Computed values

- hexagonal Pd6GaSb2 (No. 189): r2SCAN meta-GGA (remark: metallic, and in good metals electrons carry most of the heat) bulk over shear modulus 3.83, longitudinal sound speed 4.29 km/s, transverse sound speed 1.89 km/s, mean sound speed 2.13 km/s, Debye temperature 249 K, minimum lattice thermal conductivity 0.69 W/(m K)
- Hf2Ni12P7 (P-6): r2SCAN meta-GGA (remark: metallic, and in good metals electrons carry most of the heat) bulk over shear modulus 2.66, longitudinal sound speed 6.03 km/s, transverse sound speed 3.02 km/s, mean sound speed 3.39 km/s, Debye temperature 445 K, minimum lattice thermal conductivity 1.3 W/(m K)
- tetragonal ScMnRu2 (No. 123): r2SCAN meta-GGA (remark: metallic, and in good metals electrons carry most of the heat) bulk over shear modulus 1.96, longitudinal sound speed 5.78 km/s, transverse sound speed 3.19 km/s, mean sound speed 3.55 km/s, Debye temperature 431 K, minimum lattice thermal conductivity 1.1 W/(m K)
- doubly ordered perovskite NaYNiWO6: r²SCAN+U bulk over shear modulus 2.08, longitudinal sound speed 6.11 km/s, transverse sound speed 3.30 km/s, mean sound speed 3.69 km/s, Debye temperature 489 K, minimum lattice thermal conductivity 1.4 W/(m K)
- Cr2NiRh5 (I4/mmm): r2SCAN meta-GGA (remark: metallic, and in good metals electrons carry most of the heat) bulk over shear modulus 1.59, longitudinal sound speed 6.05 km/s, transverse sound speed 3.54 km/s, mean sound speed 3.93 km/s, Debye temperature 494 K, minimum lattice thermal conductivity 1.3 W/(m K)
- orthorhombic YNiIr (No. 74): r2SCAN meta-GGA (remark: metallic, and in good metals electrons carry most of the heat) bulk over shear modulus 2.63, longitudinal sound speed 4.75 km/s, transverse sound speed 2.38 km/s, mean sound speed 2.67 km/s, Debye temperature 313 K, minimum lattice thermal conductivity 0.82 W/(m K)
- C14H10CuN6O4 (Cc): r²SCAN+rVV10 bulk over shear modulus 3.57, longitudinal sound speed 4.04 km/s, transverse sound speed 1.83 km/s, mean sound speed 2.06 km/s, Debye temperature 278 K, minimum lattice thermal conductivity 0.88 W/(m K)
- tetragonal SrMg6Zn2 (No. 123): r2SCAN meta-GGA (remark: metallic, and in good metals electrons carry most of the heat) bulk over shear modulus 2.39, longitudinal sound speed 4.64 km/s, transverse sound speed 2.41 km/s, mean sound speed 2.69 km/s, Debye temperature 280 K, minimum lattice thermal conductivity 0.64 W/(m K)
- C8H5FeNO2S (P21/m): r²SCAN+rVV10 bulk over shear modulus 2.04, longitudinal sound speed 3.31 km/s, transverse sound speed 1.80 km/s, mean sound speed 2.01 km/s, Debye temperature 263 K, minimum lattice thermal conductivity 0.74 W/(m K)
- Ti5Ir4In (P4/mmm): r2SCAN meta-GGA (remark: metallic, and in good metals electrons carry most of the heat) bulk over shear modulus 2.09, longitudinal sound speed 5.02 km/s, transverse sound speed 2.71 km/s, mean sound speed 3.03 km/s, Debye temperature 359 K, minimum lattice thermal conductivity 0.92 W/(m K)
- orthorhombic Lu2Cu2O5 (No. 33): r2SCAN meta-GGA bulk over shear modulus 2.37, longitudinal sound speed 5.15 km/s, transverse sound speed 2.68 km/s, mean sound speed 2.99 km/s, Debye temperature 384 K, minimum lattice thermal conductivity 1.1 W/(m K)
- orthorhombic La6SnP4 (No. 63): r²SCAN+rVV10 (remark: metallic, and in good metals electrons carry most of the heat) bulk over shear modulus 1.97, longitudinal sound speed 4.47 km/s, transverse sound speed 2.46 km/s, mean sound speed 2.74 km/s, Debye temperature 263 K, minimum lattice thermal conductivity 0.54 W/(m K)
- monoclinic Mn3Ti(PO4)4 (No. 6): r²SCAN+U bulk over shear modulus 1.16, longitudinal sound speed 5.40 km/s, transverse sound speed 3.42 km/s, mean sound speed 3.76 km/s, Debye temperature 491 K, minimum lattice thermal conductivity 1.3 W/(m K)
- Ag2In2TeS3 (C2): r²SCAN+rVV10 bulk over shear modulus 4.13, longitudinal sound speed 3.71 km/s, transverse sound speed 1.59 km/s, mean sound speed 1.79 km/s, Debye temperature 180 K, minimum lattice thermal conductivity 0.43 W/(m K)
- monoclinic K2Be(SO4)2·2H2O (No. 14): r2SCAN meta-GGA bulk over shear modulus 2.14, longitudinal sound speed 4.65 km/s, transverse sound speed 2.50 km/s, mean sound speed 2.79 km/s, Debye temperature 360 K, minimum lattice thermal conductivity 1.0 W/(m K)
- triclinic C6H6CoNO3P (No. 2): r²SCAN+rVV10 bulk over shear modulus 2.12, longitudinal sound speed 3.83 km/s, transverse sound speed 2.06 km/s, mean sound speed 2.30 km/s, Debye temperature 320 K, minimum lattice thermal conductivity 0.97 W/(m K)